Computed values

When orthorhombic Ti3Co3IrAl (C2221, No. 20) is calculated with PET-OMat-S (machine-learned potential), the wavenumber of the lowest-lying optical phonon at the Brillouin zone centre (negative if imaginary) is 120.5 cm-1. We ran PBE0 on triclinic GaBrI2 (P-1, No. 2) (P = 4 GPa) and found that its calculated band gap is 3.14 eV. When orthorhombic Pt3Ag (Pmm2, No. 25) is calculated with DFT-r2SCAN, the DOS within ~0.2 eV of E_F is 1.115 states/eV per atom and the Fermi velocity averaged over the Fermi surface is 3.329 10⁵ m/s. When fcc Rn (R-3m before relaxation) is calculated with HSE06+D3, the E − E_fcc is 0.00 meV atom⁻¹ and the Poisson's ratio (Hill) is 0.269. When orthorhombic Pt2CoPdNi4Si4 (Amm2, No. 38) is calculated with optB86b-vdW, the DOS within ~0.4 eV of E_F is 0.361 states/eV per atom. We ran MACE-MPA-0 (machine-learned potential) on Ta5Mo3N8 (Amm2) and found that its E_f is -0.73 eV per atom. When tetragonal Pd6SbTe2 (I4mm, No. 107) is calculated with HSE12, the calculated band gap is 0.00 eV. When Sc6PBi5 (C2/m) is calculated with BEEF-vdW (remark: doubtful: it includes the strain energy of another functional's geometry), the E_f is -0.72 eV per atom. When monoclinic C4H12Al2B12Cl12 (P21/c, No. 14) (P = 1 GPa) is calculated with HSE06+D3, the longest B bond length in the first coordination shell is 1.805 Å and the relative volume change is -8.157 %. When hexagonal AuNiSn (P-62m, No. 189) (+1.6% equibiaxial strain in (11-20), other strain components zero) is calculated with PET-OMAD-S (machine-learned potential), the strain-induced change in total energy is 6.620 meV atom⁻¹ and the average in-plane normal stress (+ tensile, − compressive) is 3.849 GPa. We ran PBEsol+D3(BJ) on orthorhombic Ba2CdS3 (Pnma, No. 62) (shear strain of +5.4% between the [100] and [001] directions) and found that its calculated minimum vertical band gap is 1.915 eV. We ran r²SCAN+D3(BJ) on trigonal MgAl2SnO6 (P-3m1, No. 164) and found that its calculated band gap is 0.53 eV.